Computed values

| Formula | System | Theory | Remark | Site-projected net spin of p character (PAW sphere) [electrons] |
|---|---|---|---|---|
| alpha-quartz SiO2 | Ge_Si defect, charge -1, spin 1/2, about C1 symmetry, nucleus: O with 2 Si at 1.60 to 1.63 Å, 3.29 Å from the atom with the most spin | HSE06 | a lower, rearranged state exists | 0.004 |